zinc-blende GaAs in F-43m, Zn on Ga's site next to a vacancy of As, charge +1, spin 1/2, about Cs symmetry, nucleus: As with 4 Ga at 2.45 to 2.47 Å, 2.46 Å from the atom with the most spin, mean of 2 alike by HSE06 (remark: this charge is never the stable one; the isotropic part lacks core polarization; in a test radical the isotropic part was over 25% off the all-electron value) -> ⁷⁵As hyperfine principal component A1 (ordered by increasing magnitude) 16.8 MHz, intermediate-magnitude principal value of the ⁷⁵As hyperfine tensor 20.1 MHz, principal HFCC A(⁷⁵As), greatest in magnitude 56.1 MHz